First-principles data

Compound & System & Theory & Remark & Mean bond length of La [Å] & Shortest bond of La [Å] & Effective coordination number of La & Largest displacement of La from its ideal site [Å] & Mean bond length of Lu [Å] & Shortest bond of Lu [Å] \\
\hline
perovskite-structured LaLuO$_3$ & (001) epilayer with +1% biaxial strain, sp. gr. P21/m & r2SCAN+rVV10 & not checked against measurements & 2.489 & 2.373 & 5.7 & 0.30 & 2.197 & 2.167 \\